DFT results

When LaAuOS (P4/nmm) is calculated with PBEsol, the frequency of the lowest Γ-point optical mode (negative values denote imaginary frequencies) is -117.9 1/cm.
We ran LDA on MgIn2SnAs4 (I-42m) and found that its frequency of the lowest Γ-point optical mode (negative values denote imaginary frequencies) is 53.53 1/cm.